Compound & Symmetry & Case & Functional & Remark & Result \\
\hline
Cu$_{3}$Fe$_{2}$Co & Pm & external pressure of 2 GPa & DFT (r2SCAN) & - & density of states N(E) averaged over approximately E$_{F}$ ± 0.2 eV 0.527 states/eV per atom; spin polarization near the Fermi level -43.83 %; largest single-site spin moment (m$_{max}$) 2.755 μB \\
Ni2C & P42/mnm & - & DFT-PBEsol & - & formation energy 0.13 eV per atom \\
KAg$_{3}$ZrSe$_{2}$S$_{2}$ & Cmm2 & (001) in-plane biaxial strain of +2% & AM05 & - & hole effective mass (harmonic mean over directions) 0.929 m_0 \\
ZrPtS$_{4}$ & P2/m & +1% strain along the [001] axis, no transverse cell relaxation & optB88-vdW & - & electron effective mass 0.44 m_0 \\
NaLiZnS$_{2}$ & P3m1 & biaxially strained by +1.5% in the (0001) plane, cell otherwise fixed & TASK & - & electron effective mass 0.29 m_0 \\
CuGa$_{2}$S$_{4}$ & P$\bar{3}$m1 & - & rVV10 & without LO-TO splitting & top zone-centre optical mode 408 cm⁻¹ \\
HfSc$_{2}$PdCu$_{2}$Zn$_{3}$ & Amm2 & (001) in-plane biaxial strain of -0.75% & DFT (r2SCAN) & - & unit cell dimension a 3.375 angstrom; length of lattice vector b 12.14 angstrom; lattice constant c 7.119 angstrom; mass density 7.949 g/cm3; average distance from each atom to its closest neighbor 2.621 angstrom; minimum distance from Sc to its nearest neighbors 2.743 angstrom \\
Au$_{9}$CuAg$_{2}$ & Cmmm & external pressure of 16 GPa & vdW-DF-C09 & - & density of states N(E) averaged over approximately E$_{F}$ ± 0.4 eV 0.250 states/eV per atom \\
AuGaSe2 & P42/m & - & DFT-PBEsol & - & absorption edge at α = 10 μm⁻¹ 2.761 eV; 589 nm reflectivity 24.66 %; index of refraction n for 589 nm light 2.973; 589 nm extinction coefficient 0.000; index of refraction n for 193 nm light 1.747; 193 nm extinction coefficient 2.272 \\
GeCu2O4 & C2/c & -1.5% biaxial strain in the (110) plane & PBEsol+DMFT & - & largest paramagnetic-state d-shell local moment at long times 0.858 μB; maximum short-time (τ = 0) d-shell moment 0.940 μB \\
ordered HfS$_{1.5}$Te$_{0.5}$ & P3m1 & - & DFT (LDA) & - & density of states N(E) averaged over approximately E$_{F}$ ± 0.2 eV 0.254 states/eV per atom \\
C$_{16}$H$_{22}$N$_{2}$O$_{4}$S & P1 & - & rVV10 & - & hole effective mass (harmonic mean over directions) 2.295 m_0 \\
C4H10N4Te2 & P-1 & at 4 GPa & vdW-DF2 & - & hole effective mass (harmonic mean over directions) 1.272 m_0 \\
ordered Sr$_{0.8}$Ba$_{0.2}$S & I4/mmm & - & DFT (r2SCAN) & - & cell volume per atom 28.8 Å³/atom \\
BaAgCrTe$_{3}$ & P2$_{1}$/m & ferromagnetic & DFT (r2SCAN) & - & largest single-site spin moment (m$_{max}$) 3.387 μB \\
Mg$_{4}$Ge$_{3}$Se$_{5}$Te$_{2}$ & R3m & (0001) in-plane biaxial strain of -3% & hybrid DFT (HSE06) & - & relative change in the (0001) interplanar spacing 2.204 % \\